Simulation summary

[HSE06] tetragonal Cs2Rb2OBr2 in I4/mmm, F_{O}, 1 in 5: calculated largest E_g near the Fermi energy = 2.042 eV, calculated energy of the lowest unoccupied state relative to the highest occupied state = 0.000 eV
[r²SCAN0] tetragonal Mg2Zn5CdSe8 in P-42m, middle pair: calculated largest E_g near the Fermi energy = 3.461 eV, calculated energy of the lowest unoccupied state relative to the highest occupied state = 3.461 eV
[r²SCAN] trigonal Mg3MnN3 in P-3, H_{i} (q = 0), 42-atom cell: calculated largest E_g near the Fermi energy = 0.621 eV, calculated energy of the lowest unoccupied state relative to the highest occupied state = 0.621 eV
[HSE06] orthorhombic Ag3TaSe2Te2 in Cmm2, Va_{Ag} (q = 0) (site 1 of 2), 32-atom cell: calculated largest E_g near the Fermi energy = 1.976 eV, calculated energy of the lowest unoccupied state relative to the highest occupied state = 0.000 eV